- CsGeBr$_2$I (#38): PET-MAD-S 1.6 (machine-learned potential) E$_{form}$ -1.3 eV/atom
- cubic perovskite CsNbO$_3$: PBEsol (remark: doubtful: it includes the strain energy of another functional's geometry) E$_{form}$ -2.4 eV/atom
- Mg$_6$S$_4$SeTe (#156): MS2 (remark: doubtful: it includes the strain energy of another functional's geometry) E$_{form}$ -1.4 eV/atom
- Ag$_6$ZnSi (#25): r2SCAN E$_{form}$ 0.1 eV/atom